Within DFT-PBEsol, In5Al2As4Bi3 (space group R3m) (on the lattice of In5Al2As4Sb3) is found to have a density of states N(E) averaged over approximately EF ± 0.4 eV of 0.102 states/eV per atom.

In2Te3 (space group I41md) was studied in PET-OMAD-S (machine-learned potential), where its ΔEf equals -0.23 eV atom⁻¹. Experiment gives In2Te3 (β, F-43m) a formation enthalpy of -199 kJ/mol.

In4P3Sb (space group R3m) was studied in DFT (r2SCAN) (remark: doubtful), where its average lattice thermal conductivity at room temperature equals 14.21 W/(m·K), its lattice thermal conductivity perpendicular to the c axis at room temperature equals 16.74 W/(m·K), its c-axis phonon thermal conductivity κph at room temperature equals 9.148 W/(m·K) and its lattice thermal conductivity (κxx + κyy + κzz)/3 at room temperature with one isotope per element equals 14.27 W/(m·K).

AgHg2GaS4 (space group I-42m) was studied in hybrid DFT (HSE06), where its mean atomic volume equals 23.8 Å³ per atom.